DFT results

Q: What does r2SCAN+rVV10 give for a free-standing (001) film of 8 cation layers cut from polar orthorhombic (Pca21) HfO2 (polar axis c, in-plane lattice relaxed, with areas as cut, bare, faces named by its polarization as cut) (remark: not checked against measurements; the film left that phase as it relaxed, and what it became depends on the search)?
A: The average bond distance in metal layer 1 counting from the positively polarised surface is 2.048 angstrom, the average bond distance in metal layer 2 counting from the positively polarised surface is 2.108 angstrom, the average bond distance in metal layer 3 counting from the positively polarised surface is 2.112 angstrom, the average bond distance in metal layer 4 counting from the positively polarised surface is 2.115 angstrom, the average bond distance in metal layer 5 counting from the positively polarised surface is 2.115 angstrom and the average bond distance in metal layer 6 counting from the positively polarised surface is 2.112 angstrom.

Q: What does RPBE on rescaled rev-vdW-DF2 geometries give for the Mo_Ni defect 0.2 Å beneath the Al/Ni-terminated (110) surface of NiAl (remark: the same calculation in rev-vdW-DF2 missed its lab check on pure metals)?
A: The E_f(Mo_Ni) vs. solid Mo and FM bulk Ni is 1.71 eV and the segregation energy E_seg with respect to the same type of site at a depth of 4.2 Å (negative if this site is favoured) is 0.08 eV.

Q: What does r2SCAN+rVV10 give for the reaction O-[C3H9Si]* + Ru(acac)2(CO)2 → O-Ru(acac)(CO)2* + [C3H9Si]acac (Ru(acac)2(CO)2 = bis(acetylacetonato)dicarbonylruthenium) at a full inhibitor layer of (dimethylamino)trimethylsilane (bound by SiMe3(NMe2) + H* → SiC3H9* + C2H7N; 0.7 per nm²) on methylated a-SiO2 (SiOCH model) with 2.8 Si-CH3 and 1.4 OH per nm² (slab cell with a surface area of 1.45 nm²) (remark: one patch of a glass that a learned potential made; the slab may have a lower form)?
A: The shorter forming-or-breaking Si-O distance at the TS is 2.02 angstrom, the longer of the two Si-O distances involved in the reaction at the transition state is 2.11 angstrom, the shortest reacting Ru–O distance at the TS (of 3) is 2.05 angstrom and the TS Ru–O distance (reacting, longest of 3) is 2.12 angstrom.

Q: What does rev-vdW-DF2//r2SCAN+rVV10 give for an inhibitor layer of C6H6 (bound by C6H6 → C6H5* + ½ H2) on pristine W(110) (slab cell with a surface area of 1.48 nm²) (remark: r2SCAN+rVV10 missed its lab check on layers' densities and losses)?
A: The differential reaction energy per molecule between coverages of 0 and 0.7 nm⁻² is -1.78 eV, the differential reaction energy per molecule between coverages of 0.7 and 1.3 nm⁻² is -1.80 eV, the differential reaction energy per molecule between coverages of 1.3 and 2 nm⁻² is -1.84 eV, the differential reaction energy per molecule between coverages of 2 and 2.7 nm⁻² is -0.74 eV and the differential reaction energy per molecule between coverages of 2.7 and 3.4 nm⁻² is 0.49 eV.

Q: What does transition-state theory on HSE06-D3(BJ)//r2SCAN+rVV10 give for the reaction [C4H9S]* + MoO2Cl2 → Cl* + [C4H9S]MoO2Cl at a full inhibitor layer of butanethiol (bound by BuSH + OH* → C4H9S* + H2O; 5.2 per nm²), less one molecule per cell, on a-InGaZnO4 slab with 6.9 surface OH per nm² (A = 1.16 nm², P = 10 Pa) (remark: not checked against measurements; an unconfirmed saddle; one patch of a glass that a learned potential made; the separated products may be too high; the slab has a lower form; with estimated vibrations)?
A: The common logarithm of the net per-site reaction rate in s⁻¹ at 250 °C, competition from other reactions ignored is 3.6, the common logarithm of the net per-site reaction rate in s⁻¹ at 400 °C, competition from other reactions ignored is 3.1 and the common logarithm of the net per-site reaction rate in s⁻¹ at 550 °C, competition from other reactions ignored is 2.6.

Task: estimate the DFT (r2SCAN) result for Os vacancy hopping in Os in P6_3/mmc (diffusion of the material's own atoms).
Answer: activation energy for diffusion including vacancy formation, thermal equilibrium vacancies 6.49 eV

Task: estimate the PBE0-D3(BJ) result for the gas-phase reaction BiMe2(NH2) → BiMe2 + NH2.
Answer: length of the Bi-N bond to the dissociating ligand before dissociation 2.149 angstrom, Wiberg-Mayer bond order to the leaving group (total) 0.88, relaxed force constant of the bond that breaks 208 N/m, net Bader charge on the leaving group in the reactant -0.49 e and De (frozen fragment geometries) 252 kJ/mol

Task: estimate the DFT (r2SCAN) result for wurtzite AlN with In on 8.33% of the cation sites ((0001) film at +2% biaxial strain, one quasi-random Al44In4N48 cell) (remark: the same calculation in r2SCAN+rVV10 missed its lab check).
Answer: ε∞ (E ⊥ c) 4.44 and high-frequency relative permittivity ε∞ along c 4.58